Nb2CrMn3Ru6 (C2/m) | DFT (LDA) (remark: doubtful: it includes the strain energy of another functional's geometry) | ΔH_mix relative to NbMnRu₂ (P4/mmm) and CrMnRu₂ (P4/mmm): 24.12 meV per atom